First-principles data

[rev-vdW-DF2 with spin-orbit coupling] 4-layer stack of InSe in AbbA BccB CaaC AbbA stacking, stacking read from the bottom up, capitals denote anions, doped in a symmetric double-gate geometry, carrier temperature 300 K, ions clamped, steps taken as upper minus lower vacuum after extrapolating each to halfway between the outermost atomic planes (remark: the same calculation in r2SCAN+rVV10 missed its lab check): potential step at an electron density of 3×10¹³ cm⁻² = -34.1 mV
[HSE06 on r2SCAN+rVV10 geometries] Ta/N co-substituted tetragonal ZrO₂ of space group P42/nmc, with Ta on 3.12% of cation sites and N on 1.56% of anion sites, 0 GPa, Zr₃₁TaO₆₃N quasirandom supercell, single configuration (remark: not checked against measurements): offset of the highest occupied level from that of the polar Pca2_1 phase, aligned at the anions = -0.07 eV, ΔEC relative to the polar Pca21 phase (aligned at the anions) = 0.11 eV
[DD-PBE0 on HSE06 geometries] GaP, v_P–v_Ga complex, charge +2, spin 1, about Cs symmetry, nucleus: P with 4 Ga at 2.36 to 2.37 Å, 3.87 Å from the atom with the most spin: local spin population from Voronoi analysis = 0.039 electrons
[r2SCAN+rVV10] EtOH adsorbed on α-cristobalite SiO2(101) with 4.9 F per nm², coverage 0.61 per nm², intact: surface preparation energy (distortion to the adsorption geometry) = 0.07 eV, adsorbate deformation energy = 0.00 eV, interaction energy of the deformed adsorbate and surface = -0.56 eV, change in nonlocal dispersion energy on adsorption = -0.20 eV